r²SCAN+rVV10 run on a free-standing (110) film of 5 cation layers cut from polar orthorhombic (Pmn21) HfO2, indexed on a 3.4 × 5.1 × 3.8 Å cell, with 4 H2O taken up on each face per 47 Å² cell (remark: the same calculation in HSE06 missed its lab check; sensitive to the arrangement of H; the k-mesh can miss a band edge) finished: ionisation energy from the bulk band edge (mean of both faces) = 5.84 eV